Computed values

crystal; space group; system; functional; remark; result
As3S3O2; I4/mmm; -; r2SCAN+D3(BJ); -; "D_calc 4.604 g/cc; average distance from each atom to its closest neighbor 2.188 Å; unit-cell parameter a 3.579 Å; lattice constant c 39.76 Å; mean distance between the As site and its first-shell neighbors 2.261 Å"
LiSrP; P-6m2; -; DFT-r2SCAN; -; V/N 23 A^3/atom
Si4C3Ge; I-42m; at 5 GPa; DFT-HSE06; -; "unit-cell parameter a 4.616 Å; lattice constant c 9.109 Å; D_calc 3.782 g/cc; average distance from each atom to its closest neighbor 1.945 Å; shortest Ge nearest-neighbour distance 2.222 Å; maximum distance from Ge to its first-shell neighbors 2.222 Å"
In4GaSb5; Imm2; +2.4% biaxial strain in the (001) plane; DFT-r2SCAN; without LO-TO splitting; highest-frequency Γ mode without LO–TO splitting 195 1/cm